formula & system & method & remark & result \\
\hline
AlEt3 adsorbed on bare Ru(0001) & not dissociated, surface concentration 0.99E14 cm-2 & vdW-DF2 & partly dissociated, with a bond stretched by over 18% & shortest bond from adsorbate Al to surface Ru 2.59 Å \\
AlH2I adsorbed on Al-terminated RuAl(100) & - & rev-vdW-DF2 & - & shortest bond from adsorbate Al to surface Ru 2.55 Å; shortest bond from adsorbate Al to surface Al 2.56 Å; shortest bond from adsorbate H to surface Al 1.81 Å; Al-H bond length within the adsorbate 1.72 Å; Al-I bond length within the adsorbate 2.56 Å \\